Compound & Symmetry & System & Theory & Remark & Quadrupolar coupling constant χ of oxygen-17 [MHz] \\
\hline
monoclinic HfO2 & P21/c & In on Hf's site next to N on O's site, charge -1, spin 1/2, on the O site with 3 Hf at a mean 2.08 Å, about C1 symmetry, nucleus: O with 4 Hf at 2.14 to 2.26 Å, 2.99 Å from the atom with the most spin & DD-PBE0 on HSE06 geometries & this charge is never the stable one; the sign means little, as η is near 1 & -0.70 \\